Computed values

crystal & symmetry & theory & ion-clamped dielectric constant & refraction index & linear birefringence & sub-bandgap reflectance & electronic polarizability [Å³ per formula unit] \\
\hline
Ca4TiSn3Si4O20 & P-1 & DFT-HSE06 & 3.25 & 1.80 & 0.051 & 0.082 & 39.5 \\